Calculated properties

Task: estimate the r²SCAN result for a (001)-oriented YScPd surface in Pnma (12.5 Å thick film).
Answer: work function φ 2.79 eV